Simulation summary

BaAl2S4 (space group Ama2)
functional: DFT-r2SCAN
average electron effective mass: 1.07 m_0